Calculated properties

Calculations on the reaction O-H* + MoCl5 → O-MoCl4* + HCl at a full inhibitor layer of aniline (bound by aniline + OH* → C6H6N* + H2O; 2.3 per nm²) on hydroxylated m-ZrO2(-111) slab carrying 4.5 bridging OH per nm² (1.33 nm² surface unit cell, gas-phase pressure of 10 Pa) with transition-state theory on r2SCAN+rVV10 (remark: not checked against measurements; from a constrained structure, not a true saddle; with estimated vibrations) yield an Arrhenius activation energy for reaction from the adsorbed state (400 °C) of 1.38 eV, a log10 of the forward prefactor in s⁻¹ at 400 °C, with the adsorbed state as the initial state of 13.1, a log10 of the forward rate constant from the adsorbed state (s⁻¹) at 400 °C of 2.7, a common logarithm of the rate coefficient for the reverse process (per second) at 400 °C of 10.6 and a log10 of the reaction probability per surface collision at 400 °C of -0.1.
Calculations on the etch step (*O)3SiH + HCl(g) → (*O)3SiCl + H2(g) (HCl replacing H) on single-silanol-terminated (101) surface of α-cristobalite SiO2 with a hydroxyl density of 4.9 nm⁻² (supercell cross-section 1.63 nm²) with r2SCAN+rVV10 yield a Si-Cl distance at the transition state (a bond that the reaction forms) of 2.85 Å, a H-H distance at the transition state (a bond that the reaction forms) of 0.84 Å, a chlorine–hydrogen separation in the transition state for the bond that breaks of 1.82 Å, a silicon–hydrogen separation in the transition state for the bond that breaks of 1.74 Å and a lower bound for the imaginary wavenumber at the transition state of 484 cm^-1.
Calculations on an inhibitor layer of (3-aminopropyl)triethoxysilane (bound by APTES → SiC9H22NO3* + H*, opening a bond of the surface) on amorphous Si3N4 with 4.3 NH2 and 4.3 NH per nm² (1.16 nm² cell) with r2SCAN+rVV10 (remark: this method missed its lab check on layers' densities and losses; one patch of a glass that a learned potential made; sensitive to the site; the slab has a lower form; this layer may not form) yield a saturation coverage, until sites run out or further molecules gain over 0.5 eV less than the first of 1.7 molecules per nm².
Calculations on Al-site Si at the (111) superlattice intrinsic stacking fault in Al3Sc (scandium trialuminide) (Pm-3m, No. 221) (one half-crystal displaced by 1/3[-1-12] relative to the other) with r²SCAN yield a Bader charge on Si at the site closest to the fault plane of -2.00 e, a d_min(Si–X) at the site nearest the fault plane, X = any neighboring atom of 2.627 Å, a Bader charge on Si in the bulk-like region far from the fault of -1.60 e, a nearest-neighbor distance of Si far from the fault of 2.826 Å and a ΔV_rel at a site remote from the fault plane of -3.7 Å^3.